formula, space group, case, functional, remark, quadrupole coupling eQVzz/h of ⁶⁹Ga [MHz], net spin on the atom (in its Voronoi cell) [electrons]
beta-Ga2O3, #12, "carbon-for-oxygen substitution next to a vacancy on the oxygen sublattice (C_O–V_O), charge +1, spin 1/2, on the O site with 3 Ga at a mean 1.91 Å and the O site with 4 Ga at a mean 2.01 Å, about Cs symmetry, nucleus: Ga with 4 O at 1.82 to 1.86 Å, 4.47 Å from the atom with the most spin, mean of 2 alike", r2SCAN on HSE06 geometries, this charge is never the stable one, 16.0, 0.003